DFT results

compound  system  functional  remark  +2/+1 trap level above the valence band edge of amorphous InGaZnO$_{4}$ [eV]
an O vacancy near the interface of amorphous SiO2 on amorphous InGaZnO4 (model 2)  4.4 Å into the amorphous SiO2 from interface 1, at a site bonded to 2 Si  r²SCAN  one site in one model; a metastable level in HSE06; a nearby site is lower; a lower state of another sort isn't counted; not converged with the cell's size; the same calculation in HSE06 missed its lab check  1.50
a-Al$_{2}$O$_{3}$/a-InGaZnO$_{4}$ interface with a nearby oxygen vacancy  6.6 Å into the amorphous InGaZnO4 from interface 2, at a site bonded to 2 Ga + 1 In + 1 Zn  HISS  one site in one model; a metastable level in HSE06; the glass itself may hold the carrier; includes a wider rearrangement of the stack; not converged with the cell's size; a lower structure may be missing; the same calculation in HSE06 missed its lab check  3.18